Calculated properties

With r2SCAN meta-GGA, we obtain for CaLaIrGa [Amm2] a real dielectric function ε1(633 nm) of -0.95 and an imaginary part of the dielectric constant at a wavelength of 633 nm of 20.
Calculations on Ir₃TiCa₂Ge₄ [No. 115] with r2SCAN meta-GGA yield an average Ca Bader charge of 1.42 e, an average Ti Bader charge of 1.36 e, an average Ir Bader charge of -1.32 e and an average Ge Bader charge of -0.06 e.